First-principles data

compound  symmetry  system  lab value  method  remark  result
TiNbC  P3m1, trigonal  -  -  GGA-PBEsol  -  DOS within ~0.2 eV of EF 0.968 states/eV per atom; mean Fermi velocity ⟨vF⟩ 2.630 10⁵ m/s; directionally averaged bare plasma frequency 4.196 eV; in-plane Drude plasma frequency 4.293 eV; c-axis Drude plasma frequency 3.993 eV; ρ × λ (directional average) 8.542 10⁻¹⁶ Ω m²
indium phosphide  -  under biaxial strain of +1.5% in the (001) plane, other dimensions fixed  unstrained InP (sphalerite, F-43m): hole mass = 0.4 m_e  LDA  doubtful: the gap is so narrow that the bands may be inverted  hole effective mass (harmonic mean over directions) 0.054 mₑ